{"formula": "Zn₃AuPt₂", "sg": "P4/mmm, no. 123", "case": "under an applied pressure of 3 GPa", "xc": "HISS", "electronic density of states near the Fermi level (within about 0.2 eV) [states/eV per atom]": 0.188}
{"formula": "CuPdCs₂Cl₆", "sg": "I4/mmm, no. 139", "xc": "r2SCAN", "electronic density of states near the Fermi level (within about 0.4 eV) [states/eV per atom]": 0.263}
{"formula": "AlIn₃PSb₃", "sg": "P3m1, no. 156", "case": "in the unit cell of In₃AlPAs₃", "xc": "revTPSS", "electronic density of states near the Fermi level (within about 0.2 eV) [states/eV per atom]": 0.097}
{"formula": "Ta₂CO", "sg": "P3m1, no. 156", "case": "in the unit cell of Ta₂CN", "xc": "HSE06", "electronic density of states near the Fermi level (within about 0.2 eV) [states/eV per atom]": 0.109}
{"formula": "CrB-type yttrium monosilicide", "case": "uniaxial strain ∥ [100]: -0.8%", "xc": "r2SCAN", "longest Si bond length in the first coordination shell [Å]": 2.500, "average transverse strain [%]": 0.197}
{"formula": "scheelite-type LuVO4", "sg": "I41/a", "case": "at 5 GPa", "xc": "HSE06", "unit-cell edge length a [Å]": 4.929, "cell parameter along the c axis [Å]": 10.91, "crystal density [g/cm3]": 7.264, "nearest-neighbor distance averaged over all atoms [Å]": 1.801, "distance from vanadium to the closest atom in its first coordination shell [Å]": 1.704, "longest V bond length in the first coordination shell [Å]": 1.704, "observed": "LuVO4 (zircon-type, I41/amd): density 6.266 g/cm³ (single crystal, 296 K, X-ray density, single-crystal X-ray diffraction)"}
{"formula": "FeNbHf", "sg": "Imma, no. 74", "xc": "PBEsol", "electronic density of states near the Fermi level (within about 0.2 eV) [states/eV per atom]": 0.859, "G_Hill [GPa]": 64.96, "Young's modulus (Voigt–Reuss–Hill average) [GPa]": 174.3, "isotropic Poisson ratio (VRH)": 0.341, "polycrystalline longitudinal sound velocity [km/s]": 4.908, "aggregate shear-wave velocity VS [km/s]": 2.409}
{"formula": "Au₃P₂", "sg": "P4̄m2, no. 115", "xc": "HSE06", "formation energy per atom [eV/atom]": 0.34}
{"formula": "Nb2B3", "sg": "Imm2", "xc": "r2SCAN-L", "electronic density of states near the Fermi level (within about 0.2 eV) [states/eV per atom]": 0.509}
{"formula": "inverse Heusler Fe2CoSi", "sg": "F-43m", "case": "-0.75% biaxial strain in the (001) plane", "xc": "PBEsol+DMFT", "max. long-lived d moment (PM state) [μ_B]": 2.407, "largest instantaneous d-shell magnetic moment [μ_B]": 2.651}
{"formula": "GaAlRu₂", "sg": "P4/mmm, no. 123", "xc": "PBEsol", "formation energy per atom [eV/atom]": -0.48}
{"formula": "MgAgAl4", "sg": "C2/m", "xc": "HSE06", "remark": "without LO-TO splitting", "highest optical phonon frequency at Γ [cm⁻¹]": 316}